Simulation summary

Task: estimate the OFR2 result for Mg2Zn4Se4STe in Cm, #8 (remark: doubtful: it includes the strain energy of another functional's geometry).
Answer: mixing enthalpy with respect to Cm Mg2Zn4Se5Te and Cm Mg2Zn4S5Te 3.702 meV/atom

Task: estimate the r2SCAN result for the Cl_O defect in calcium zirconate in R-3, #148 (substitution level 1/18).
Answer: a-axis lattice constant 5.606 Å, length of lattice vector c 15.60 Å, avg. dopant–NN distance (4 neighbors) 2.676 Å and volumetric strain based on volume per atom 3.748 %